Computed values

DFT-r2SCAN run on half-Heusler TiPtGe [No. 216] finished: enthalpy of formation = -0.99 eV per atom
r²SCAN+rVV10 run on MgV2Rh3 [P4/mmm] finished: enthalpy of formation = -0.43 eV per atom
TM run on Sc2AsS [R-3m] finished: enthalpy of formation = -1.74 eV per atom
r²SCAN-L run on Ga1 Zn2 Zr1 [No. 139] finished: enthalpy of formation = -0.22 eV per atom
DFT-r2SCAN run on Cu1 Ni2 Pb1 [No. 139] finished: enthalpy of formation = 0.18 eV per atom
WC run on Bi1 K1 La1 Rb1 Se4 [No. 10] finished: enthalpy of formation = -1.39 eV per atom
rSCAN run on Mg1 Sc1 Zn2 [No. 225] finished: enthalpy of formation = -0.34 eV per atom
DFT-HSE06 run on Pt1 Rh4 [No. 87] finished: enthalpy of formation = -0.02 eV per atom
DFT-r2SCAN run on Bi1 K1 Li2 [No. 59] finished: enthalpy of formation = -0.62 eV per atom
DFT-HSE06 run on Mo1 P4 Ta1 V2 [No. 25] finished: enthalpy of formation = -0.92 eV per atom
SevenNet-0 (machine-learned potential) run on Al3 Ga2 Zr1 [No. 115] finished: enthalpy of formation = -0.29 eV per atom
DFT-HSE06 run on Cd1 Mg1 O2 [No. 160] finished: enthalpy of formation = -1.83 eV per atom
BEEF-vdW run on Al2 Ir1 Ta2 W3 [No. 99] finished: enthalpy of formation = -0.13 eV per atom
DFT-PBEsol run on orthorhombic WP finished: enthalpy of formation = -0.47 eV per atom
PET-MAD-S 1.6 (machine-learned potential) run on Bi1 Cs2 La1 Te4 [No. 10] finished: enthalpy of formation = -1.27 eV per atom
DFT-r2SCAN run on Cu1 Rb1 Te1 [No. 194] finished: enthalpy of formation = -0.70 eV per atom